interstitial H near the interface of non-crystalline Al2O3 on β-Ga2O3(-201), depth of 4.7 Å in amorphous Al2O3 from interface 1, 1 O neighbor(s) in charge state +1, 2 Al neighbor(s) in charge state -1 / hybrid DFT (HSE06) (remark: one site in one model; one charge is only metastable; the glass itself may hold the carrier; its depth differs with its charge; this method missed its lab check) / (+1/-1) CTL referenced to the VBM of β-Ga2O3: 5.09 eV / transition level below conduction band of β-Ga2O3 (+1/-1): -0.90 eV / (+1/-1) charge transition level above the a-Al2O3 VBM: 4.41 eV / (+1/-1) charge transition level below the CBM of amorphous Al2O3: 1.03 eV